Calculated properties

compound  theory  remark  result
the gas-phase protolysis IrHF5 + H2 → IrH2F4 + HF  r2SCAN-D4 on a saddle from the learned potential OrbMol-v2  not checked against measurements; DFT didn't confirm this saddle; a far lower saddle may exist; strong spin-orbit coupling is left out  transition-state electronic energy relative to the separated reactants (doublet path, step 2 of 2) 79.0 kJ/mol
the gas-phase addition RuOF4 + SiH4 → RuH(SiH3O)F4  PBE0-D3(BJ) on a saddle from the learned potential OrbMol-v2  not checked against measurements; DFT didn't confirm this saddle  electronic energy of the singlet transition state relative to the separated reactants 90.4 kJ/mol
gas-phase ligand exchange PtH(MeCp)(CH3)2 + SiH4 → PtH2(MeCp)(CH3) + SiH3CH3  PW6B95-D3(BJ) on a saddle from the learned potential OrbMol-v2  not checked against measurements; DFT didn't confirm this saddle  electronic energy of the singlet transition state relative to the separated reactants 160.9 kJ/mol
oxidative addition reaction Pt(CH$_3$)$_2$(CO) + Cl$_2$ → Pt(CH$_3$)$_2$Cl$_2$(CO) in the gas phase  ωB97M-V on a saddle from the learned potential OrbMol-v2  not checked against measurements; DFT didn't confirm this saddle  electronic energy of the singlet transition state relative to the separated reactants 22.4 kJ/mol
the gas-phase ligand exchange RhH2Cl + BH3 → RhH3 + BH2Cl  PW6B95-D3(BJ) on a saddle from the learned potential OrbMol-v2  not checked against measurements; DFT didn't confirm this saddle  electronic energy of the singlet transition state relative to the separated reactants -108.1 kJ/mol